Crystal  Symmetry  System  Method  Result  measured
TaCo  No. 187  -  DFT (PBE)  average DOS within approximately ±0.2 eV of the Fermi level 1.355 states/eV per atom; mean Fermi speed 2.804 10⁵ m/s; near-E_F spin polarization -19.30 %; largest single-site spin moment (m_max) 0.751 μ_B  -
Mg6ZnO7  R-3m  -  MACE-MPA-0 (machine-learned potential)  formation energy -2.63 eV per atom  -
monoclinic MgWO4  -  -  DFT (PBEsol)  theoretical minimum direct band gap 3.414 eV  band gap = 4.06 eV (wolframite, direct, optical absorption)
TaGe  No. 216  -  WC  average DOS within approximately ±0.2 eV of the Fermi level 0.811 states/eV per atom; mean Fermi speed 3.888 10⁵ m/s  -
B2 CoAl  Pm-3m  -  DFT (PBE)  formation energy -0.61 eV per atom  formation enthalpy = -26.4 kcal/mol (CsCl type)
Na2LiSbO4  No. 187  (0001) in-plane biaxial strain of +0.5%  MACE-MPA-0 (machine-learned potential)  E_strain 0.345 meV/atom; mean in-plane stress (negative in compression) 0.806 GPa  -
BaLiTeF  P4/nmm  -  HSE03  theoretical band-gap energy 3.21 eV  -
BiSbTe3  -  sheet, +1.6% biaxial strain in its plane  PET-OMAD-S (machine-learned potential)  lowest zone-centre optic mode frequency (negative when imaginary) 41.26 cm-1  -
TiNb2TaC4  No. 10  (010) in-plane biaxial strain of +1.6%  DFT (PBE)  volume 11.2 Å³ per atom  -
wurtzite GaN  P63mc  +1.5% uniaxial strain along [11-20]  DFT (PBEsol)  a 3.183 angstrom; unit-cell parameter c 5.172 angstrom; density ρ 6.068 g/cc; mean nearest-neighbour distance 1.948 angstrom; minimum first-shell coordination distance d_min of N 1.948 angstrom; distance from N to its farthest first-shell neighbor 1.955 angstrom  unstrained GaN (hexagonal, P63mc): a = 3.189, c = 5.182 Å (300 K); unstrained GaN (wurtzite, P63mc): density = 6.15 g/cm³ (300 K)
TaNbAsP  No. 25  +1.6% strain along the [010] axis, no transverse cell relaxation  DFT (r2SCAN)  average DOS within approximately ±0.2 eV of the Fermi level 0.137 states/eV per atom  -
T′-phase Pr2CuO4  -  (001) in-plane biaxial strain of -1%  DFT (PBE)  average DOS within approximately ±0.2 eV of the Fermi level 1.748 states/eV per atom; near-E_F spin polarization 95.74 %; largest single-site spin moment (m_max) 1.714 μ_B; E_strain 3.528 meV/atom; mean in-plane stress (negative in compression) -3.872 GPa  unstrained Pr2CuO4 (I4/mmm): ordered moment = 0.4 μB (for Cu, neutron scattering)
In4AlSb5  No. 82  -  SevenNet-0 (machine-learned potential)  Hill shear modulus 12.64 GPa; VRH Young's modulus 34.25 GPa; single-crystal elastic constant C11 54.42 GPa; single-crystal elastic constant C12 31.03 GPa; single-crystal elastic constant C13 32.93 GPa; single-crystal elastic constant C33 52.85 GPa  -
HfTi3Si4  P21/m  -1.5% uniaxial strain along [100]  DFT (r2SCAN)  volume 15.2 Å³ per atom  -
corundum-type Mg4Ta2O9  -  -  DFT (PBEsol)  theoretical band-gap energy 4.17 eV  -
BaSnO2S  No. 123  -  DFT (PBE)  volume 18.6 Å³ per atom  -